Computed values

According to ensemble Monte Carlo (on r2SCAN's valleys corrected by HSE06, with an input set by hand), MgZn4O5 (No. 82) (bands: hse06, direction: fastest, kelvin: 600, field: 100, length: 50, alpha: 0.27) (remark: with an input chosen by hand) has an electron drift velocity at 100 kV/cm and 600 K of 0.80 10⁷ cm/s, an ensemble-averaged electron energy at a field of 100 kV/cm and a lattice temperature of 600 K of 0.094 eV, an electron ⟨v⟩ over the first 50 nm travelled at F = 100 kV/cm and T = 600 K of 0.75 10⁷ cm/s and a μe along the field (Monte Carlo, 600 K) of 95 cm2/V·s.
At the ensemble Monte Carlo (on r2SCAN's valleys corrected by HSE06) level, Mg4ZnO5 (No. 87) (bands: hse06, direction: fastest, kelvin: 600, field: 100, length: 50) shows an electron drift velocity at 100 kV/cm and 600 K of 0.40 10⁷ cm/s, an ensemble-averaged electron energy at a field of 100 kV/cm and a lattice temperature of 600 K of 0.084 eV, an electron ⟨v⟩ over the first 50 nm travelled at F = 100 kV/cm and T = 600 K of 0.38 10⁷ cm/s and a μe along the field (Monte Carlo, 600 K) of 44 cm2/V·s.